r2SCAN+rVV10//rev-vdW-DF2 predicts that the reaction H2O* → OH* + H* on Ir(111) precovered with 2.9 PF3 per nm² (1.03 nm² cell) (remark: the same calculation in rev-vdW-DF2 missed its lab check on clean surfaces' barriers) has a reaction barrier measured from the adsorbed reactant of 0.85 eV, a reverse reaction barrier with respect to separately adsorbed products of 0.67 eV and a change in transition-state energy from the clean surface, with both energies relative to the gas of 0.00 eV.
optB88-vdW//rev-vdW-DF2 predicts that the surface reaction CH<sub>3</sub>CH(CH<sub>3</sub>)OH_ads → CH<sub>3</sub>C(CH<sub>3</sub>)OH_ads + H_ads on Rh(111) with 9.9 × 10¹⁴ cm⁻² of preadsorbed F (slab area 1.01 × 10⁻¹⁴ cm² per cell) (remark: the same calculation in rev-vdW-DF2 missed its lab check on clean surfaces' barriers; the barrier may be too high, as the path starts above the reactants' lowest state; only an estimate, as no saddle converged) has a reaction barrier measured from the adsorbed reactant of 1.25 eV and a change in transition-state energy from the clean surface, with both energies relative to the gas of -0.44 eV.